Simulation summary

compound  case  functional  remark  P$_{min}$ (q = -1, E$_F$ at VBM), lowest principal value of the elastic dipole tensor P$_{ij}$ (P > 0 for expansion) [eV]  intermediate principal value of the elastic dipole tensor (positive = expansive) for charge state -1, Fermi level at the VBM [eV]  largest elastic dipole eigenvalue at charge -1, Fermi energy at the valence-band maximum (positive if the lattice expands) [eV]
3C-CSi  Cu$_\text{Si}$, lowest formation energy configuration for each q  HSE06  the spin is unsure; not checked against measurements  3.0  3.0  10.8